| Compound | Symmetry | Theory | √⟨v_F²⟩ [10⁵ m/s] | Drude plasma frequency for E ∥ a [eV] | Plasma frequency along the b axis [eV] | ħω_p,c [eV] |
|---|---|---|---|---|---|---|
| Hf3Sn | P63/mmc, No. 194 | r2SCAN | 3.46 | 2.86 | 2.86 | 3.75 |
| HfZr3O | Pm-3m, No. 221 | r2SCAN | 4.75 | 4.63 | 4.63 | 4.63 |
| L12 TiPt3 | - | r2SCAN | 3.76 | 2.46 | 2.46 | 2.46 |
| fluorite-type CoSi2 | Fm-3m, No. 225 | r2SCAN | 7.98 | 6.54 | 6.54 | 6.54 |